Simulation summary

Task: estimate the rev-vdW-DF2 result for the reaction cyclo[C(C(C)(CH3))CCC(C)CHCH]* → CH3C(C)C(CC)CHCHCC* on Ru(0001).
Answer: dTS(C–C) of the breaking bond 1.98 Å, abs(ν_imag) at the TS, rigid slab 334 cm⁻¹, transition-state net Bader charge of the adsorbate -1.65 e and ΔZPE‡ (forward) -0.11 eV

Q: What does LAK on r2SCAN geometries give for bulk Si (Fd-3m) containing Bi_Si defects at a site fraction of 0.781% (3.9×10²⁰ cm⁻³) (periodic neutral impurities, r2SCAN lattice of the undoped host, spin-orbit coupling neglected) (remark: the same calculation in HSE06 missed its lab check)?
A: The EF − E_VBM is 1.245 eV, the optical (conductivity) effective mass of electrons is 0.347 mₑ and the unscreened plasma frequency is 1.24 eV.

Q: What does PBE0-D3(BJ)//ωB97X-D3(BJ) give for gaseous NHSiMe3 (name: trimethylsilylaminyl radical) (remark: not checked against measurements)?
A: The ionisation energy (vertical) is 9.41 eV, the adiabatic ionization potential with rearrangement of the cation is 5.63 eV, the VEA is 1.19 eV and the anion VDE is 2.00 eV.

Q: What does HSE06 on r2SCAN geometries give for an O atom (of a hydroxyl; neighbours Zn at 2.08 Å (which has 5 O), In at 2.24 Å (5 O), Zn at 2.26 Å (5 O); H at 0.980 Å; 0.98 Å from the defect) at interstitial H (charge -1; as a hydroxyl; nearest metals Zn at 2.5 Å, Zn at 2.6 Å, In at 2.6 Å, In at 2.6 Å and In at 2.8 Å) in amorphous In-Zn-O with In:Zn = 2:1 (remark: such values missed their lab check; a learned potential made the glass; it may ionize in a larger cell; metals trap two of the electrons, and in HSE06 such forms are almost never as stable as charge +1; includes a lasting rearrangement of the glass)?
A: The oxygen-17 quadrupolar coupling C_Q is -4.88 MHz and the quadrupolar asymmetry is 0.55.

Q: What does rev-vdW-DF2 give for CHNH* → CNH* + H* on the Si-terminated TaSi2(10-12) surface (remark: not checked against measurements)?
A: The ΔE of reaction with adsorbates at infinite separation is 0.06 eV.

Task: estimate the r2SCAN on r2SCAN+rVV10 geometries result for an N atom (in a molecule with no bond to the surface; bonded to C and N; accepting an H bond from O) of intact adsorbed 1,2,4-triazole on low-cristobalite SiO2 (101) facet terminated by single silanols at 4.9/nm² (0.61 nm⁻² coverage).
Answer: Bader effective charge of nitrogen in the ground state -0.73 e, net Bader charge of the core-ionized nitrogen atom, core-hole charge included -0.74 e and Bader electrons gained by the adsorbate upon core-hole creation (overestimates the charge transfer) 0.12

Q: What does HISS + transition-state theory with a kT/h prefactor give for a normal Si-Si bond close to the Si(001)/SiO2 interface in model 3 (1.6 Å into the Si from interface 1, total charge 0, reaction: Si-Si + H2 → Si-H + H-Si) (remark: one path at one site in one model; the reactants have a lower arrangement; not checked against measurements)?
A: The order of magnitude, log10(k/s⁻¹), of the forward rate with zero-point vibrational energy correction at 125 °C is -10.0 and the order of magnitude, log10(k/s⁻¹), of the forward rate with zero-point vibrational energy correction at 400 °C is -0.4.

Task: estimate the PBEsol ΔSCF on r2SCAN+rVV10 geometries result for an N atom (bonded to 2 H and C, and to W of the surface) of intact adsorbed aniline on bare W(110) (coverage 0.88 per nm²) (remark: its lab check passed, but had no case like this).
Answer: EB(N 1s) (EF = 0, calibrated to one experimental line) 400.55 eV

Task: estimate the LAK on r2SCAN geometries result for an H atom (neighbours Zn at 1.68 Å (which has 4 O), Zn at 1.88 Å (4 O), Zn at 2.06 Å (4 O); nearest O at 2.52 and 2.55 Å) at interstitial H (charge -1; as H on metal; nearest metals Zn at 1.7 Å, Zn at 1.9 Å, Zn at 2.1 Å, Ga at 2.7 Å and Zn at 2.7 Å) in a-InGaZnO4 (low density, 5.53 g/cc) (remark: such values missed their lab check, which had only other elements; a learned potential made the glass; usually not the lowest form at this charge).
Answer: quadrupolar coupling C_Q(²H) 0.041 MHz and quadrupolar asymmetry 0.70

Q: What does PBEsol give for Si replacing Al at the coincidence interface between NiAl(110) and Ru(0001) (0.93 nm² of interface per solute atom, supercell with 8:15 surface cells, rotation angle 30°, in-plane strains in Ru of -0.2% and -2.2%) (remark: not checked against measurements; an idealized interface, with no sites tried inside the Ru)?
A: The segregation energy at the most stable site, relative to a substitutional site in bulk NiAl (negative = favorable segregation) is -0.22 eV.

Task: estimate the PBEsol ΔSCF on r2SCAN+rVV10 geometries result for a C atom (bonded to 3 H and N; one of 3 alike) of intact adsorbed NMe3 on bare NiAl(110) (coverage 1.08 per nm²) (remark: not checked against measurements; the hole is probably overscreened in this small cell).
Answer: core-level C 1s binding-energy shift (relative to C bonded to 3 H and N in gaseous NMe3, after adding the adsorbate-free surface's work function) -0.53 eV

Q: What does r2SCAN+rVV10 give for GeH4 adsorbed on chlorinated monoclinic HfO2(-111), with 2.3 terminal Cl and 6.9 bridging Cl per nm² (coverage 0.76 per nm², intact)?
A: The shortest non-bonded adsorbate Ge to surface Cl distance is 3.77 Å and the largest change in Ge–H bond distance upon adsorption is 0.005 Å.

Task: estimate the r2SCAN ΔSCF result for the nitrogen–hydrogen complex (N_C–H_i) in 4H-carborundum (P63mc) (4H polytype, charge 0, on the C site with 4 Si at 1.89 Å, atom: N with 4 Si at 1.84 to 1.93 Å, part of the defect) (remark: such values missed their lab check).
Answer: ΔEB(N 1s) relative to N_C (q = +1) -0.82 eV, N 1s BE shift due to initial-state effects, relative to the N-on-C defect at q = +1 -0.84 eV and N 1s XPS shift due to final-state effects (referenced to nitrogen substituting for carbon in the +1 charge state) 0.02 eV

Task: estimate the r2SCAN-D4//PBE0-D3(BJ) result for the gas-phase reaction TiF2 → TiF + F.
Answer: bond dissociation enthalpy at 298 K 623.1 kJ/mol

Q: What does PBEsol on HSE06 geometries give for Mn on Si's site in beta-Si3N4 (P63/m) (charge -2, spin 5/2, about Cs symmetry, nucleus: Si with 4 N at 1.65 to 1.76 Å, 3.04 Å from the atom with the most spin, mean of 2 alike) (remark: the isotropic part lacks core polarization)?
A: The isotropic ²⁹Si hyperfine parameter A_iso is -6.09 MHz and the axial spin-dipolar term b of the ²⁹Si A-tensor (A∥ = a_iso + 2b) is -0.51 MHz.

Q: What does HISS give for a-In-Zn-O (In:Zn = 1:2) containing an H_i defect (remark: a learned potential made the glass; not checked against measurements)?
A: The σ_sites of the minimum single-hop proton hopping barrier to another O, q = +1 is 0.28 eV.

Q: What does RPBE//rev-vdW-DF2 give for tetragonal ZnNi (remark: not checked against measurements)?
A: The ΔHf is -0.23 eV atom⁻¹.

Q: What does r2SCAN give for an extra Cu atom in amorphous Cu50Zr50 (relaxed from the largest voids, mean over sites) (remark: not checked against measurements; a learned potential made the glass)?
A: The E_sol vs. bulk Cu is 0.03 eV.

Q: What does ωB97X-D3(BJ) give for gaseous SnF2(NH2)2⁻ (doublet, anion of: diamidodifluorotin)?
A: The ZPE is 1.461 eV.

Q: What does r2SCAN+rVV10 give for a slab model of the orthorhombic Pca21 Hf0.5Zr0.5O2 (011) surface (free-standing, 8 cation layers) (polar axis c, Hf and Zr in alternate planes, at +3% biaxial strain, bare, faces named by its polarization as cut) (remark: not checked against measurements; the film left that phase as it relaxed, and what it became depends on the search)?
A: The effective CN in cation plane 7, counted from the surface toward which the polarization points is 6.1 and the effective CN in cation plane 8, counted from the surface toward which the polarization points is 5.3.

Q: What does RPBE//r2SCAN+rVV10 give for the reaction HfCp(NMe2)3 → Hf(NMe2)3* + C5H5* (HfCp(NMe2)3 = (cyclopentadienyl)tris(dimethylamido)hafnium) on clean (001) surface of C54-TiSi2 (cell footprint 1.57 nm²) (remark: r2SCAN+rVV10 missed its lab check on barriers; a higher saddle may lie on the way; the slab has a lower form)?
A: The apparent barrier (transition state vs. separated reactants) is 1.07 eV.

Q: What does r2SCAN on HSE06 geometries give for the fluorine–vacancy complex (F_O–V_Zn) in B4 zinc monoxide (charge 0, spin 1/2, about C1 symmetry, nucleus: O with 4 Zn at 1.96 to 1.99 Å, 3.02 Å from the atom with the most spin)?
A: The ¹⁷O nuclear quadrupole coupling e²Qq/h is -0.62 MHz and the Voronoi spin population of the atom is 0.036 electrons.

Q: What does optB86b-vdW on r2SCAN geometries give for titanium vacancy hopping in dititanium nitride (Ti2N) (P42/mnm) (self-diffusion, chemical potentials bounded by the elemental phases or spontaneous vacancy formation, competing compounds not considered) (remark: the same calculation in r2SCAN missed its lab check; diffusion in real samples may be far faster)?
A: The Ti-rich activation energy for diffusion via equilibrium vacancies is 6.21 eV and the N-rich activation energy for diffusion via equilibrium vacancies is 4.04 eV.

Q: What does PBEsol ΔSCF on HSE06+D3(BJ) geometries give for the mean line of the regular Se atoms inside the monolayer WSe2 in a stack of a-Al2O3 on monolayer WSe2 (remark: one small model of the interface)?
A: The difference of the Se 3d binding energy from that of gaseous H2Se (the solid's counted from the valence band maximum of monolayer WSe2, and the gas's from the vacuum level) is -8.04 eV.